Computed values

According to GGA-PBEsol, monoclinic Au₂Ga₂P₂SbAs (P2) has a compression modulus of 71 GPa. At the GGA-PBEsol level, trigonal La₄Sc₂O₉ (P3m1) shows a heat of formation of -3.39 eV per atom. At the PET-MAD-S 1.6 (machine-learned potential) level, orthorhombic Cd₂Mg₂S₃Se (Pmm2) shows a volume of 24.8 A^3/atom. According to PET-OMAD-S (machine-learned potential), triclinic Ba₄Ca₄GaSn₃ (P1) has a Voigt–Reuss–Hill shear modulus of 13.96 GPa, an isotropic Young's modulus in the Voigt–Reuss–Hill (VRH) scheme of 34.40 GPa, a maximum zone-centre vibrational frequency of the computational cell of 167.9 cm-1, a formation energy referenced to the C2/m phases of BaCaGa and BaCaSn of 0.106 meV per atom, a Poisson's ratio (Voigt–Reuss–Hill average) of 0.232 and a longitudinal wave velocity of the polycrystalline aggregate of 3.051 km/s. At the rev-vdW-DF2 level, 2H-tungsten telluride (+2% uniaxial strain along [0001]) shows a volume of 25.9 A^3/atom. At the GGA-PBEsol level, monoclinic La₄Ti₄SiGeO₁₈ (Cm) (remark: doubtful) shows a me* of 2.16 m_0. According to HSE03, rhombohedral ordered AlP₀.₂Sb₀.₈ (R3m) (at 3 GPa) has a computed Eg of 0.85 eV. At the GGA-PBEsol level, orthorhombic ZrRuGa (Imma) shows a compression modulus of 180 GPa. At the PBEsol+U level, cubic Zn₆HfO₈ (Fm3̄m) shows an εs of 25.8. At the DFT-LDA level, trigonal TiSnPtSe₆ (P312) (remark: doubtful: it relaxed to a cell whose proportions differ from the given one's by over 8%) shows a heat of formation of -0.54 eV per atom. According to HSE, rhombohedral Al₅N₂P₃ (R3m) (on the lattice of Ga5N2P3) has a computed direct gap Eg,dir of 0.796 eV. According to r²SCAN, monoclinic cobalt diarsenide (+1% uniaxial strain along [010]) (remark: without LO-TO splitting) has a highest phonon wavenumber at q = 0 (without LO–TO splitting) of 319 cm-1.